Calculated properties

DFT (LDA) gives orthorhombic Co4HfNbSi4 in Cmmm, No. 65 (+0.8% (010) biaxial strain) a near-Fermi-level density of states (DOS, window half-width ≈ 0.2 eV) of 0.509 states/eV per atom, an elastic strain energy of 1.998 meV/atom and an average in-plane normal stress (+ tensile, − compressive) of 3.061 GPa.

MACE-MPA-0 (machine-learned potential) predicts that rhombohedral ScIn2GaO6 in R3, No. 146 has a heat of formation of -2.24 eV/atom.

DFT (r2SCAN) predicts that orthorhombic CdZn9 in Amm2, No. 38 ((001)-plane biaxial strain: +1.5%, cell clamped out of plane) (remark: doubtful: the k-mesh, or the interpolation on it, may be too coarse) has a near-Fermi-level density of states (DOS, window half-width ≈ 0.2 eV) of 0.240 states/eV per atom.

PET-OMat-S (machine-learned potential) gives trigonal AlVC2 in P3m1, No. 156 a lowest zone-centre optic mode frequency (negative when imaginary) of 93.83 cm⁻¹.